Relaxed structures from a DFT study of a regular Si-O bond near the interface of amorphous Al2O3 on amorphous SiO2

They can include metastable forms and reference structures, such as a clean host or a free molecule. Learned potentials proposed many of the starting structures, and made any amorphous part.

A reaction's end (Al52FHO148Si35), relaxed in r2SCAN:
237
Lattice="11 0 0 0 11 0 0 0 24.3453" pbc="T T T"
Al 2.392 8.377 0.05
Al 5.354 0.979 0.136
Al 2.501 2.891 0.157
O 2.877 6.315 0.206
Si 7.129 7.391 0.251
O 1.053 1.924 0.379
Si 8.9 5.125 0.413
O 4.199 8.669 0.358
O 4.076 2.142 0.522
Al 5.998 4.791 0.588
O 2.396 10.262 0.606
Al 0.896 0.184 0.764
Al 10.52 2.78 0.849
O 7.65 4.324 1.142
O 9.438 1.512 1.178
O 6.067 6.519 1.18
Al 9.855 7.737 1.232
O 8.094 8.283 1.252
O 9.554 6.011 1.644
Al 3.85 9.972 1.622
O 5.141 0.168 1.744
O 1.864 7.965 1.7
O 2.634 3.683 1.787
Al 2.383 6.281 1.944
O 5.435 4.086 2.082
Al 4.168 2.929 2.197
O 10.921 3.518 2.4
O 0.629 10.83 2.511
Al 8.506 1.245 2.569
O 10.519 8.506 2.606
Al 7.408 9.072 2.828
O 7.494 10.815 2.787
Al 5.426 6.753 2.92
O 5.794 8.445 2.946
Al 1.264 9.154 2.886
Al 7.13 4.088 3.002
Al 10.318 5.12 2.998
O 1.188 5.512 2.975
O 7.083 2.249 3.107
Al 1.51 3.656 3.221
O 3.683 6.408 3.194
O 3.073 9.834 3.19
Al 5.924 0.84 3.268
O 4.415 1.97 3.648
O 8.759 4.354 3.688
Al 0.322 0.839 3.922
O 1.652 1.967 3.917
O 6.369 5.593 3.926
O 9.607 1.339 3.964
O 8.384 8.376 4.091
O 10.15 6.251 4.322
Al 10.195 7.976 4.338
O 2.755 4.041 4.462
O 0.982 8.512 4.526
Al 3.862 10.247 4.7
O 5.547 10.806 4.688
Al 3.008 5.734 4.799
Al 3.157 2.31 5.017
Al 9.126 5.175 5.35
Al 9.407 2.381 5.386
O 10.861 3.351 5.382
O 0.244 10.863 5.455
O 2.995 0.498 5.612
O 3.554 8.768 5.636
O 4.4 5.683 5.817
Al 6.212 5.915 5.758
Al 7.878 8.195 5.796
O 8.355 3.634 6.048
O 7.993 6.372 6.011
Al 1.865 8.288 5.993
O 6.098 7.709 6.148
O 7.975 10.023 6.124
Al 6.498 0.011 6.231
O 1.985 6.553 6.173
O 9.833 8.331 6.195
Al 9.696 10.418 6.433
Al 1.59 0.127 6.595
O 6.558 1.642 6.639
O 9.495 1.232 6.714
O 3.535 2.917 6.717
O 10.296 5.484 6.725
Al 4.729 8.486 6.907
Al 0.011 3.945 7.002
O 6.089 4.577 7.024
Al 7.106 3.157 7.157
Al 4.324 4.525 7.272
O 5.615 9.959 7.268
O 1.668 9.488 7.356
Al 9.825 6.908 7.623
O 1.237 1.458 7.667
O 1.574 4.206 7.691
Al 1.854 5.917 7.937
O 10.107 10.493 8.197
Al 10.489 1.359 8.293
Al 2.506 2.753 8.296
O 10.116 3.15 8.335
O 3.588 5.884 8.333
O 0.442 6.955 8.49
O 3.996 8.739 8.531
O 8.773 8.118 8.552
O 8.709 5.701 8.75
O 7.356 3.316 8.955
O 4.244 3.623 9.005
Al 2.437 9.39 9.007
Al 5.681 9.596 9.011
Al 8.905 9.727 9.185
Al 8.978 4.054 9.341
Al 7.711 6.987 9.387
O 7.307 10.323 9.394
O 6.19 7.895 9.604
O 5.078 0.17 9.667
Al 5.834 3.663 9.836
O 2.512 10.914 9.841
O 1.909 2.634 9.982
O 10.753 1.172 10.108
Al 3.732 5.327 10.123
O 1.768 5.436 10.072
Al 0.682 6.861 10.269
O 1.887 8.212 10.298
O 5.637 5.301 10.409
Al 6.626 0.676 10.484
O 8.249 1.29 10.698
Al 1.517 1.083 10.921
O 9.75 4.178 10.912
O 9.505 9.999 10.888
Al 4.008 10.89 11.036
O 5.93 2.454 11.13
O 7.788 6.782 11.123
O 3.986 6.859 11.131
Si 9.627 0.677 11.179
Al 1.524 3.909 11.243
Al 5.839 6.981 11.222
O 10.321 7.447 11.174
H 10.269 9.503 11.245
Si 2.945 8.023 11.601
O 3.316 4.158 11.668
O 3.765 9.342 11.759
F 0.864 10.701 11.801
O 5.836 10.948 11.924
O 3.152 1.035 12.054
Si 9.042 7.153 12.123
O 0.905 2.401 12.241
O 7.63 4.007 12.332
Si 9.201 4.371 12.433
O 0.909 5.096 12.441
Si 6.439 3.004 12.627
O 9.822 0.941 12.737
O 2.026 7.467 12.793
O 6.019 7.776 12.784
O 9.286 5.861 13.03
O 8.571 8.352 13.091
O 5.303 3.913 13.336
Si 3.693 4.043 13.267
Si 10.744 2.121 13.37
Si 6.094 0.276 13.488
O 6.867 1.718 13.513
O 9.86 3.437 13.546
Si 1.634 6.039 13.51
Si 3.252 1.127 13.686
Si 7.077 8.45 13.788
O 3.11 2.713 14.006
O 3.033 5.327 14.008
O 6.875 10.042 14.13
O 4.666 0.532 14.188
O 2.159 0.234 14.453
O 0.646 6.404 14.715
O 0.117 1.7 14.87
O 7.077 7.73 15.236
Si 1.071 0.617 15.584
O 0.281 10.333 16.118
Si 10.983 6.51 16.168
O 9.81 5.417 16.427
O 10.335 7.976 16.418
O 1.809 1.3 16.825
Si 6.887 7.837 16.834
O 1.161 6.275 17.237
O 5.414 7.294 17.228
Si 10.704 9.32 17.236
O 7.112 9.411 17.287
O 7.81 6.716 17.546
O 8.17 1.183 17.593
O 1.727 3.742 17.661
Si 8.857 5.51 17.746
O 3.229 8.336 17.925
O 8.21 4.007 17.958
O 9.469 9.978 18.023
Si 1.873 2.217 18.128
Si 7.984 10.582 18.058
Si 1.877 5.242 18.229
O 3.435 5.693 18.25
Si 4.236 7.114 18.286
O 0.725 8.954 18.419
Si 8.025 2.51 18.587
O 3.31 1.988 18.845
O 9.768 6.062 18.977
Si 2.209 8.982 18.993
O 0.757 1.734 19.225
O 6.538 2.272 19.227
O 2.603 10.502 19.276
O 7.305 10.751 19.535
O 1.136 5.245 19.682
O 9.068 2.407 19.849
O 4.729 7.246 19.844
Si 3.339 0.773 19.919
Si 6.348 0.927 20.137
O 4.844 0.376 20.201
Si 10.691 5.729 20.267
O 2.34 8.088 20.34
Si 0.817 1.387 20.826
O 9.754 4.681 21.056
Si 3.67 7.496 21.057
O 2.408 1.228 21.194
Si 9.586 3.115 21.228
O 0.01 0.077 21.296
O 0 6.819 21.386
O 0.07 2.577 21.619
O 6.638 1.296 21.654
O 3.373 6.172 21.922
O 4.307 8.604 22.047
O 9.924 8.959 22.132
O 8.542 2.842 22.429
Si 10.129 10.497 22.545
Si 0.019 7.855 22.611
O 8.708 0.236 22.729
Si 7.719 1.502 22.819
O 1.531 8.338 22.922
O 2.487 4.044 23.258
Si 3.427 5.341 23.306
Si 5.056 9.125 23.348
O 5.121 10.698 23.376
O 6.474 8.346 23.51
O 4.959 4.885 23.604
O 8.006 6.207 23.881
O 10.848 10.487 23.975
O 10.498 7.34 24.055
O 6.879 1.714 24.18
O 10.009 4.144 24.22

A reaction's end (Al52FHO148Si35), relaxed in r2SCAN:
237
Lattice="11 0 0 0 11 0 0 0 24.3453" pbc="T T T"
Al 2.392 8.41 0.029
Al 5.357 0.988 0.125
Al 2.507 2.9 0.124
O 2.88 6.337 0.183
Si 7.133 7.41 0.231
O 4.197 8.695 0.346
O 1.052 1.945 0.354
Si 8.905 5.148 0.402
O 4.083 2.154 0.495
Al 6.003 4.809 0.573
O 2.39 10.291 0.587
Al 0.883 0.208 0.746
Al 10.524 2.801 0.835
O 7.655 4.339 1.125
O 9.451 1.526 1.168
O 6.077 6.537 1.165
Al 9.854 7.755 1.219
O 8.097 8.307 1.229
O 9.54 6.034 1.643
Al 3.842 9.998 1.604
O 5.141 0.182 1.731
O 2.644 3.696 1.749
O 1.872 7.998 1.681
Al 2.388 6.315 1.915
O 5.441 4.106 2.068
Al 4.177 2.943 2.167
O 10.921 3.53 2.396
O 0.621 10.861 2.495
Al 8.51 1.258 2.554
O 10.52 8.521 2.59
Al 7.417 9.085 2.817
O 7.499 10.827 2.769
O 1.191 5.531 2.925
Al 5.444 6.771 2.903
O 5.803 8.461 2.936
Al 1.258 9.188 2.861
Al 7.137 4.1 2.987
Al 10.323 5.138 2.98
O 7.088 2.264 3.085
Al 5.932 0.855 3.249
Al 1.527 3.679 3.175
O 3.696 6.43 3.163
O 3.07 9.866 3.172
O 4.423 1.986 3.621
O 8.762 4.374 3.679
Al 0.318 0.88 3.906
O 1.664 1.993 3.88
O 6.375 5.607 3.921
O 9.591 1.343 3.961
O 8.388 8.359 4.069
O 10.179 6.246 4.327
Al 10.202 7.977 4.32
O 2.775 4.067 4.414
O 0.981 8.544 4.496
Al 3.874 10.277 4.675
O 5.558 10.827 4.672
Al 3.048 5.75 4.755
Al 3.164 2.336 4.979
Al 9.138 5.158 5.338
Al 9.396 2.334 5.421
O 10.87 3.264 5.422
O 0.248 10.89 5.433
O 3.004 0.527 5.588
O 3.578 8.783 5.596
O 4.409 5.72 5.821
Al 6.232 5.928 5.751
Al 7.901 8.204 5.785
Al 1.888 8.32 5.938
O 8.027 6.373 6.024
O 8.366 3.623 6.056
O 1.982 6.574 6.078
O 6.125 7.719 6.127
O 7.982 10.027 6.09
Al 6.514 0.022 6.219
O 9.843 8.333 6.168
Al 9.706 10.397 6.433
Al 1.592 0.158 6.557
O 6.565 1.658 6.614
O 3.53 2.961 6.672
O 10.299 5.428 6.724
O 9.495 1.199 6.75
Al 4.751 8.498 6.869
Al 10.975 3.871 7.036
O 6.1 4.598 7.017
Al 7.102 3.165 7.168
O 5.606 9.977 7.245
Al 4.335 4.551 7.272
O 1.696 9.51 7.309
Al 9.768 6.854 7.6
O 1.274 1.444 7.695
O 1.542 4.199 7.686
Al 1.817 5.916 7.767
O 10.149 10.438 8.177
Al 10.522 1.276 8.341
Al 2.545 2.793 8.262
O 3.498 5.875 8.326
O 10.115 3.069 8.392
O 0.438 6.891 8.444
O 8.743 8.085 8.509
O 4 8.713 8.488
O 8.703 5.671 8.767
Al 2.487 9.423 8.929
O 7.334 3.312 8.975
O 4.256 3.613 8.954
Al 5.723 9.627 8.994
Al 8.944 9.678 9.211
O 7.349 10.391 9.293
Al 8.975 4.017 9.365
Al 7.714 6.979 9.43
O 5.108 0.206 9.636
O 6.207 7.938 9.611
Al 5.798 3.704 9.855
O 2.482 10.856 9.909
O 1.968 2.685 9.958
O 10.892 0.982 10.174
O 1.742 5.39 10.193
Al 3.659 5.408 10.162
Al 0.605 6.711 10.209
O 1.695 8.286 10.273
Al 6.72 0.706 10.441
O 5.55 5.359 10.4
Al 1.626 1.188 10.829
O 8.36 1.259 10.826
H 1.09 8.911 10.758
O 9.547 9.852 10.819
O 9.836 4.172 10.885
Al 4.123 10.868 11.045
O 5.931 2.445 11.108
O 7.775 6.764 11.149
O 3.842 6.94 11.105
Si 9.679 0.405 11.182
Al 5.709 7.084 11.211
O 10.342 7.254 11.196
Al 1.556 3.9 11.312
O 4.073 9.225 11.522
O 3.349 4.137 11.715
Si 2.879 8.194 11.806
O 5.911 10.97 11.88
O 3.123 0.911 12.057
Si 9.05 7.066 12.146
O 0.975 2.307 12.208
O 7.642 3.977 12.2
F 1.796 9.464 12.251
Si 9.222 4.287 12.387
Si 6.475 2.979 12.599
O 0.934 4.905 12.632
O 10.152 0.613 12.71
O 6.013 7.755 12.816
O 2.15 7.262 12.898
O 9.289 5.747 13.048
O 8.604 8.239 13.153
Si 10.798 1.975 13.317
O 5.364 3.881 13.35
Si 3.752 3.983 13.307
O 9.767 3.185 13.403
Si 6.166 0.245 13.454
O 6.904 1.704 13.505
Si 1.69 5.897 13.629
Si 3.29 1.037 13.695
Si 7.106 8.405 13.798
O 3.192 2.617 13.994
O 4.711 0.42 14.133
O 3.087 5.191 14.147
O 6.96 10.019 14.087
O 2.195 0.178 14.492
O 0.185 1.704 14.849
O 0.691 6.322 14.807
O 7.06 7.734 15.269
Si 1.096 0.607 15.6
O 0.263 10.354 16.138
Si 10.983 6.496 16.224
O 10.347 7.976 16.426
O 9.793 5.419 16.469
O 1.841 1.297 16.832
Si 6.867 7.838 16.861
O 5.397 7.27 17.234
Si 10.688 9.327 17.242
O 1.125 6.283 17.337
O 7.07 9.415 17.322
O 8.152 1.185 17.614
O 7.801 6.734 17.589
O 1.716 3.734 17.678
Si 8.836 5.516 17.782
O 3.199 8.308 17.906
O 8.181 4.014 17.982
O 9.439 9.968 18.022
Si 1.876 2.209 18.139
Si 7.96 10.582 18.079
Si 1.863 5.223 18.28
O 3.42 5.676 18.294
Si 4.216 7.101 18.289
O 0.708 8.986 18.434
Si 8.007 2.514 18.605
O 3.304 1.993 18.877
O 9.751 6.047 19.018
Si 2.201 8.979 18.979
O 0.749 1.702 19.216
O 6.52 2.276 19.243
O 2.639 10.49 19.248
O 7.299 10.76 19.564
O 1.12 5.189 19.731
O 4.724 7.271 19.838
Si 3.335 0.76 19.93
O 9.054 2.416 19.867
O 4.839 0.382 20.242
Si 6.34 0.938 20.163
Si 10.681 5.707 20.299
O 2.329 8.092 20.332
Si 0.799 1.366 20.819
Si 3.664 7.514 21.048
O 9.735 4.68 21.106
O 2.383 1.181 21.201
Si 9.59 3.108 21.246
O 10.957 0.078 21.286
O 0.01 6.811 21.397
O 0.084 2.579 21.605
O 6.636 1.334 21.672
O 3.377 6.186 21.907
O 4.292 8.626 22.04
O 9.91 8.943 22.139
O 8.582 2.808 22.469
Si 10.101 10.484 22.544
Si 0.023 7.855 22.611
O 8.667 0.192 22.744
Si 7.722 1.49 22.84
O 1.529 8.365 22.906
O 2.494 4.06 23.233
Si 3.431 5.357 23.29
Si 5.055 9.142 23.333
O 5.13 10.713 23.358
O 6.468 8.354 23.488
O 4.962 4.902 23.592
O 8.014 6.227 23.865
O 10.837 10.493 23.966
O 10.521 7.336 24.059
O 6.89 1.714 24.203
O 10.024 4.175 24.218

A reaction's end (Al52FHO148Si35), relaxed in r2SCAN:
237
Lattice="11 0 0 0 11 0 0 0 24.3453" pbc="T T T"
Al 5.362 1.007 0.13
Al 2.495 2.908 0.148
Al 2.383 8.421 0.052
O 2.875 6.342 0.212
Si 7.119 7.423 0.257
O 1.035 1.955 0.365
Si 8.887 5.156 0.423
O 4.186 8.719 0.35
O 4.079 2.167 0.507
Al 5.983 4.823 0.596
O 2.37 10.301 0.603
Al 0.859 0.216 0.757
Al 10.506 2.808 0.853
O 7.636 4.352 1.145
O 9.445 1.521 1.189
O 6.058 6.55 1.185
Al 9.844 7.763 1.239
O 8.086 8.314 1.255
Al 3.828 10.02 1.617
O 5.136 0.197 1.736
O 9.538 6.041 1.655
O 1.861 8.005 1.702
O 2.627 3.69 1.777
Al 2.376 6.322 1.944
O 5.422 4.112 2.086
Al 4.163 2.945 2.19
O 10.906 3.54 2.409
O 0.604 10.862 2.509
Al 8.502 1.267 2.58
O 10.51 8.526 2.611
Al 7.404 9.094 2.842
O 7.489 10.837 2.792
Al 5.423 6.78 2.928
Al 1.249 9.191 2.887
Al 7.121 4.112 3.01
Al 10.309 5.146 3.002
O 1.179 5.535 2.951
O 5.79 8.469 2.955
O 7.075 2.273 3.098
Al 1.507 3.68 3.204
O 3.677 6.438 3.193
O 3.06 9.878 3.188
Al 5.918 0.863 3.267
O 4.406 1.99 3.643
O 8.748 4.389 3.695
Al 0.308 0.87 3.932
O 1.644 1.992 3.906
O 6.355 5.613 3.935
O 9.588 1.359 3.983
O 8.377 8.376 4.095
O 10.166 6.26 4.343
Al 10.189 7.99 4.346
O 2.75 4.067 4.447
O 0.971 8.547 4.524
Al 3.854 10.28 4.701
O 5.54 10.83 4.683
Al 3.015 5.755 4.79
Al 3.143 2.336 5.01
Al 9.401 2.359 5.439
O 10.864 3.309 5.438
Al 9.126 5.181 5.362
O 0.232 10.893 5.466
O 2.981 0.528 5.614
O 3.549 8.79 5.624
O 4.393 5.706 5.828
Al 6.209 5.933 5.77
Al 7.878 8.208 5.809
O 7.993 6.381 6.021
Al 1.86 8.321 5.984
O 8.361 3.64 6.068
O 1.976 6.579 6.136
O 7.968 10.034 6.114
Al 6.498 0.029 6.228
O 6.095 7.723 6.162
O 9.831 8.34 6.196
Al 9.686 10.415 6.468
Al 1.578 0.154 6.601
O 6.548 1.668 6.613
O 3.508 2.953 6.711
O 10.289 5.471 6.748
O 9.48 1.222 6.768
Al 4.718 8.51 6.901
O 6.08 4.59 7.032
Al 10.976 3.919 7.054
Al 7.099 3.168 7.169
O 5.583 9.991 7.249
Al 4.316 4.544 7.278
O 1.676 9.512 7.355
Al 9.81 6.908 7.633
O 1.244 1.456 7.718
O 1.542 4.225 7.719
Al 1.832 5.941 7.863
O 10.121 10.468 8.214
Al 2.499 2.788 8.299
O 3.542 5.89 8.34
Al 10.491 1.309 8.366
O 10.112 3.108 8.401
O 0.456 6.972 8.466
O 8.758 8.121 8.538
O 3.991 8.754 8.532
O 8.705 5.692 8.776
O 7.337 3.314 8.968
O 4.224 3.628 9.001
Al 2.428 9.402 9.011
Al 5.701 9.619 8.991
Al 8.923 9.714 9.259
O 7.309 10.393 9.306
Al 8.967 4.041 9.377
Al 7.726 7.001 9.412
O 6.205 7.927 9.62
O 5.063 0.154 9.688
Al 5.811 3.671 9.844
O 2.468 10.896 9.924
O 1.893 2.68 9.99
Al 3.702 5.352 10.137
O 10.798 1.039 10.207
O 1.749 5.455 10.169
Al 0.678 6.891 10.244
O 1.894 8.227 10.301
O 5.609 5.312 10.406
Al 6.653 0.675 10.478
O 8.258 1.32 10.802
Al 1.532 1.158 10.889
O 9.776 4.171 10.928
O 9.428 9.928 10.894
O 5.897 2.448 11.128
O 7.773 6.783 11.149
O 3.992 6.888 11.134
Al 4.027 10.869 11.073
Si 9.572 0.488 11.211
Al 5.848 6.995 11.23
O 10.317 7.31 11.173
Al 1.504 3.937 11.283
Si 2.93 8.02 11.615
O 3.313 4.164 11.694
O 3.7 9.361 11.858
O 5.824 10.946 11.93
O 3.167 1.069 12.046
Si 9.051 7.143 12.141
F 1.086 10.496 12.129
O 0.907 2.349 12.255
O 7.6 4.016 12.277
Si 9.176 4.36 12.426
Si 6.432 2.998 12.611
O 0.911 4.985 12.59
O 9.919 0.791 12.76
O 1.995 7.427 12.779
O 6.006 7.789 12.798
H 1.415 10.619 13.042
O 9.261 5.833 13.056
O 8.574 8.312 13.146
Si 3.704 4.069 13.286
Si 10.704 2.076 13.351
O 5.307 3.901 13.352
Si 6.092 0.272 13.494
O 6.851 1.719 13.516
O 9.767 3.348 13.511
Si 1.642 6.019 13.554
Si 3.276 1.176 13.671
Si 7.077 8.442 13.803
O 3.107 2.736 14.036
O 3.074 5.357 14.042
O 6.87 10.041 14.142
O 4.648 0.527 14.198
O 2.082 0.234 14.313
O 0.682 6.432 14.765
O 0.108 1.726 14.875
O 7.045 7.74 15.262
Si 1.065 0.642 15.562
O 0.311 10.352 16.115
Si 10.993 6.522 16.202
O 9.805 5.444 16.442
O 10.358 7.997 16.437
O 1.931 1.309 16.722
Si 6.868 7.844 16.857
Si 10.705 9.35 17.24
O 1.147 6.262 17.291
O 5.408 7.261 17.251
O 7.08 9.422 17.315
O 8.143 1.203 17.571
O 7.82 6.75 17.576
O 1.694 3.711 17.656
Si 8.855 5.533 17.762
O 3.172 8.233 17.884
O 8.198 4.031 17.95
O 9.455 10.015 17.988
Si 1.901 2.179 18.074
Si 7.965 10.605 18.053
Si 1.862 5.202 18.255
O 3.429 5.626 18.275
Si 4.215 7.057 18.288
O 0.718 9.018 18.438
Si 8.015 2.531 18.567
O 3.32 1.986 18.83
O 9.768 6.061 19.003
Si 2.223 8.966 18.956
O 0.768 1.6 19.109
O 2.736 10.465 19.142
O 6.53 2.302 19.213
O 7.317 10.789 19.541
O 1.119 5.193 19.706
O 9.071 2.417 19.819
O 4.699 7.243 19.841
Si 3.362 0.743 19.874
Si 6.361 0.969 20.143
O 4.864 0.411 20.234
Si 10.683 5.704 20.295
O 2.333 8.127 20.339
Si 0.799 1.342 20.734
O 2.372 1.113 21.126
O 9.713 4.675 21.078
Si 3.656 7.522 21.061
Si 9.63 3.094 21.197
O 10.887 0.126 21.257
O 0.026 6.778 21.42
O 0.165 2.631 21.459
O 6.669 1.379 21.645
O 3.357 6.202 21.93
O 4.311 8.634 22.034
O 9.949 8.938 22.099
O 8.701 2.713 22.457
Si 10.084 10.479 22.527
Si 0.036 7.849 22.616
O 8.614 0.11 22.755
Si 7.744 1.463 22.831
O 1.542 8.352 22.916
O 2.485 4.069 23.256
Si 3.42 5.369 23.312
Si 5.052 9.159 23.34
O 5.131 10.733 23.357
O 6.462 8.37 23.512
O 4.955 4.917 23.604
O 8.002 6.241 23.888
O 10.843 10.519 23.934
O 10.509 7.371 24.07
O 6.896 1.727 24.179
O 9.995 4.177 24.23

A reaction's end (Al52FHO148Si35), relaxed in r2SCAN:
237
Lattice="11 0 0 0 11 0 0 0 24.3453" pbc="T T T"
Al 2.379 8.454 0.022
Al 5.357 1.033 0.117
Al 2.49 2.938 0.113
O 2.875 6.38 0.193
Si 7.118 7.474 0.234
O 1.025 1.988 0.313
O 4.18 8.761 0.316
Si 8.88 5.209 0.401
O 4.08 2.202 0.472
Al 5.976 4.877 0.573
O 2.36 10.341 0.555
Al 0.841 0.248 0.7
Al 10.497 2.846 0.8
O 9.447 1.55 1.143
O 7.627 4.393 1.109
O 6.058 6.6 1.165
Al 9.839 7.799 1.231
O 8.085 8.364 1.233
O 9.503 6.085 1.649
Al 3.807 10.062 1.579
O 5.122 0.227 1.721
O 2.628 3.724 1.737
O 1.868 8.055 1.678
Al 2.374 6.372 1.923
Al 4.167 2.986 2.148
O 5.415 4.166 2.062
O 10.9 3.567 2.368
Al 8.488 1.311 2.526
O 0.597 10.906 2.453
O 10.504 8.575 2.594
Al 7.405 9.136 2.827
O 7.481 10.878 2.763
O 1.164 5.57 2.894
Al 5.427 6.82 2.911
Al 1.24 9.242 2.854
Al 7.117 4.152 2.98
Al 10.306 5.179 2.965
O 5.794 8.507 2.954
O 7.067 2.316 3.057
Al 5.92 0.901 3.245
Al 1.507 3.724 3.156
O 3.678 6.479 3.177
O 3.054 9.923 3.155
O 4.421 2.039 3.605
O 8.749 4.414 3.663
Al 0.292 0.941 3.85
O 1.655 2.034 3.843
O 9.573 1.416 3.925
O 6.362 5.652 3.915
O 8.378 8.426 4.084
O 10.159 6.298 4.303
Al 10.192 8.027 4.326
O 2.744 4.114 4.406
O 0.979 8.581 4.485
Al 3.872 10.317 4.656
O 5.553 10.879 4.682
Al 3.051 5.786 4.776
Al 3.16 2.389 4.953
Al 9.111 5.215 5.317
Al 9.412 2.394 5.394
O 10.896 3.305 5.405
O 0.21 10.962 5.378
O 3.004 0.592 5.538
O 3.594 8.825 5.579
O 4.423 5.701 5.814
Al 6.227 5.963 5.76
Al 7.885 8.241 5.8
Al 1.896 8.376 5.923
O 8.362 3.659 6.03
O 7.998 6.418 5.988
O 2.03 6.634 6.113
O 7.963 10.064 6.121
Al 6.489 0.051 6.244
O 6.097 7.748 6.184
O 9.841 8.382 6.173
Al 9.691 10.454 6.426
Al 1.569 0.259 6.47
O 9.491 1.262 6.728
O 6.549 1.68 6.667
O 3.542 2.987 6.657
O 10.279 5.479 6.679
Al 4.706 8.537 6.905
Al 0.005 3.953 7.005
O 6.134 4.622 7.03
Al 7.132 3.186 7.173
O 1.706 9.642 7.195
Al 4.378 4.541 7.264
O 5.598 9.997 7.293
Al 9.844 6.891 7.62
O 1.282 1.497 7.681
O 1.579 4.254 7.656
Al 1.895 5.955 7.826
O 10.128 10.527 8.173
Al 10.525 1.351 8.313
Al 2.547 2.842 8.253
O 3.6 5.876 8.338
O 10.143 3.142 8.363
O 0.476 6.833 8.434
O 8.797 8.12 8.529
O 3.901 8.771 8.525
O 8.713 5.694 8.734
Al 2.376 9.608 8.865
O 7.373 3.307 8.988
O 4.287 3.579 8.955
Al 5.738 9.585 9.022
Al 9.001 9.709 9.237
Al 8.999 4.062 9.35
Al 7.763 7 9.408
O 7.367 10.328 9.393
O 6.204 7.884 9.616
O 5.095 0.08 9.743
O 1.08 8.799 9.745
O 2.505 0.017 9.914
Al 5.827 3.617 9.866
O 1.963 2.859 9.96
Al 3.728 5.402 10.149
O 10.891 1.111 10.171
O 1.842 5.569 10.202
Al 0.72 7.04 10.228
H 0.548 9.373 10.326
O 5.581 5.265 10.431
Al 6.696 0.596 10.558
Al 1.639 1.37 10.823
O 9.7 9.904 10.818
O 9.758 4.134 10.921
O 8.326 1.188 10.961
O 10.213 7.197 11.049
O 5.935 2.356 11.138
O 7.736 6.684 11.143
Al 4.003 10.798 11.092
Si 9.735 0.463 11.204
O 4.012 6.899 11.219
Al 5.878 6.931 11.239
Al 1.595 4.113 11.368
F 1.607 7.712 11.726
O 3.368 4.133 11.836
O 3.585 9.336 11.927
O 5.826 10.828 11.957
O 3.064 0.927 12.093
Si 9.046 7.023 12.114
O 0.992 2.513 12.216
Si 3.175 7.862 12.225
O 7.579 3.927 12.313
Si 9.153 4.26 12.414
O 10.306 0.673 12.702
Si 6.444 2.872 12.653
O 1.145 5.223 12.698
O 5.996 7.73 12.825
O 9.28 5.73 13.045
O 8.576 8.203 13.113
Si 10.863 2.068 13.331
O 5.332 3.721 13.447
Si 3.725 3.834 13.424
Si 6.103 0.134 13.522
O 6.861 1.58 13.54
O 9.77 3.217 13.451
Si 3.236 0.909 13.732
O 2.857 7.279 13.669
Si 7.107 8.342 13.832
Si 1.91 5.93 13.916
O 3.152 2.467 14.09
O 4.645 0.285 14.199
O 6.939 9.94 14.16
O 2.086 0.034 14.446
O 3.097 4.93 14.427
O 0.265 1.784 14.855
O 0.784 6.373 14.962
O 7.088 7.652 15.296
Si 1.072 0.596 15.588
O 0.111 10.456 16.166
Si 0.018 6.516 16.35
O 9.814 5.443 16.519
O 10.397 8.002 16.529
O 1.943 1.238 16.769
Si 6.868 7.773 16.895
O 5.407 7.159 17.245
Si 10.67 9.391 17.304
O 7.053 9.358 17.352
O 1.103 6.246 17.504
O 8.145 1.134 17.634
O 1.627 3.653 17.718
O 7.823 6.709 17.654
Si 8.853 5.482 17.83
O 3.141 8.111 17.823
O 8.204 3.973 17.964
Si 1.858 2.113 18.107
O 9.4 9.918 18.131
Si 7.92 10.542 18.125
O 3.422 5.532 18.337
Si 4.203 6.97 18.277
Si 1.847 5.12 18.366
O 0.782 9.168 18.435
Si 8.015 2.484 18.604
O 3.249 1.975 18.928
Si 2.289 8.955 18.893
O 2.992 10.384 19.03
O 0.713 1.452 19.08
O 9.75 5.956 19.101
O 6.517 2.285 19.222
O 7.221 10.754 19.588
O 1.121 5.077 19.823
O 4.695 7.237 19.817
Si 3.356 0.678 19.899
O 9.054 2.394 19.872
Si 6.345 0.992 20.203
O 2.338 8.147 20.302
O 4.837 0.515 20.414
Si 10.684 5.615 20.384
Si 0.729 1.214 20.702
Si 3.658 7.549 21.035
O 2.266 0.849 21.106
O 10.685 0.118 21.239
Si 9.684 3.014 21.248
O 9.723 4.602 21.205
O 0.242 2.581 21.399
O 0.041 6.729 21.461
O 6.756 1.464 21.662
O 3.352 6.242 21.915
O 4.318 8.672 21.995
O 9.918 8.875 22.114
Si 9.989 10.419 22.54
O 8.888 2.527 22.563
Si 0.047 7.829 22.625
O 8.491 10.954 22.839
Si 7.776 1.399 22.894
O 1.543 8.379 22.884
O 2.483 4.106 23.228
Si 3.416 5.406 23.292
Si 5.048 9.199 23.306
O 5.133 10.773 23.33
O 6.457 8.41 23.485
O 4.952 4.957 23.58
O 8.005 6.298 23.863
O 10.815 10.519 23.906
O 10.557 7.371 24.098
O 6.91 1.726 24.216
O 9.994 4.239 24.21
